DD-RSH-CAM+SOC gives MgCd2Te3 (No. 5) a theoretical band gap of 1.50 eV.
HSE06@PBE gives GeO (No. 64) a theoretical band gap of 2.73 eV.
LDA (VWN) predicts that D0a TaNi3 has a theoretical band gap of 0.00 eV.
HSE06 gives Ca5PdCu4 (P4/mmm) a theoretical band gap of 0.00 eV.
HSE06 gives Ni4Al (No. 87) a theoretical band gap of 0.00 eV.
M08-SO predicts that CaSiCl6 (No. 148) has a theoretical band gap of 7.78 eV.
PBEsol gives Ta3W2Mo3 (No. 44) (+0.5% biaxial strain parallel to (010)) a theoretical band gap of 0.00 eV.
SOGGA gives Pb3Hg3S4Te2 (No. 156) a theoretical band gap of 0.00 eV.
r2SCAN+rVV10 predicts that monoclinic benzene (C6H6) (No. 14) (at 3 gigapascals) has a theoretical band gap of 4.23 eV.
HSE06 gives Ni2CuIn2 (P3m1) a theoretical band gap of 0.00 eV.
WC gives Pb4HgS3Se2 (No. 139) a theoretical band gap of 0.00 eV.
GW (G0W0@HSE06) predicts that LaSH (No. 187) has a theoretical band gap of 3.40 eV.
DD-RSH-CAM gives V2Se3SH2 (No. 160) a theoretical band gap of 1.55 eV.
HSE06 predicts that YMnC2 (Cmcm) (spins 90° spiral) has a theoretical band gap of 0.00 eV.
HISS gives Cd5Hg3Se6Te2 (No. 160) (uniaxial [1-100] strain of -0.75%) a theoretical band gap of 0.50 eV.
PBEsol+DMFT gives Ti2WCr3 (No. 123) a theoretical band gap of 0.00 eV.